Simulation summary

crystal & case & theory & remark & Al 2p3/2 BE shift from Al with 3 bonded Cl neighbors in AlCl₃ vapor [eV] \\
\hline
pristine α-Al₂O₃(0001) & Al atom (bonded to 3 Cl, and to 3 O of the surface) of intact adsorbed AlCl3, coverage 0.73 per nm² & HSE06 ΔSCF on r2SCAN+rVV10 geometries & not checked against measurements & -2.01 \\